[r²SCAN+U ΔSCF, scaled to measurement] bastnäsite-type Y(CO3)F: predicted lowest Ce³⁺ 4f → 5d excitation energy = 4.77 eV